melt-quenched amorphous Si0.55Al0.35La0.1O1.775 | r²SCAN with HSE06's shift (remark: a learned potential made the glass) | calculated Tauc gap: 6.60 eV | refractive index at 633 nm: 1.584
melt-quenched amorphous Zn0.51Ge0.23W0.2Ga0.06O1.66 | r²SCAN with HSE06's shift (remark: a learned potential made the glass) | calculated Tauc gap: 4.05 eV | refractive index at 633 nm: 1.905
melt-quenched amorphous Si0.71B0.21Ca0.08O1.815 | r²SCAN with HSE06's shift (remark: a learned potential made the glass) | calculated Tauc gap: 7.26 eV | refractive index at 633 nm: 1.482
melt-quenched amorphous Ta0.5Bi0.36Ti0.14O2.07 | r²SCAN with HSE06's shift (remark: a learned potential made the glass) | calculated Tauc gap: 4.09 eV | refractive index at 633 nm: 2.216
amorphous Ti62Pb38 oxide | r²SCAN with HSE06's shift (remark: a learned potential made the glass) | calculated Tauc gap: 3.59 eV | refractive index at 633 nm: 2.373
melt-quenched amorphous As20Ge10Sb35Se35 | r²SCAN with HSE06's shift (remark: a learned potential made the glass; this method failed a lab check: Tauc gap, between like materials) | calculated Tauc gap: 0.741 eV
melt-quenched amorphous Sb0.6S0.3Si0.1 | r²SCAN with HSE06's shift (remark: a learned potential made the glass; this method failed a lab check: Tauc gap, between like materials) | calculated Tauc gap: 0.299 eV
melt-quenched amorphous Si0.88Al0.07B0.05OxNy (N/(N+O) = 0.63) | r²SCAN with HSE06's shift (remark: a learned potential made the glass) | calculated Tauc gap: 4.69 eV | refractive index at 633 nm: 1.853
melt-quenched amorphous Ge44Se24Te32 | r²SCAN with HSE06's shift (remark: a learned potential made the glass; this method failed a lab check: Tauc gap, between like materials) | calculated Tauc gap: 0.607 eV
melt-quenched amorphous Ti0.73Te0.27O2 | r²SCAN with HSE06's shift (remark: a learned potential made the glass) | calculated Tauc gap: 3.61 eV | refractive index at 633 nm: 2.330
melt-quenched amorphous Ga13Ge25S30Sb32 | r²SCAN with HSE06's shift (remark: a learned potential made the glass; this method failed a lab check: Tauc gap, between like materials) | calculated Tauc gap: 0.605 eV
amorphous Sb20Ge16Te64 | r²SCAN with HSE06's shift (remark: a learned potential made the glass; this method failed a lab check: Tauc gap, between like materials) | calculated Tauc gap: 0.468 eV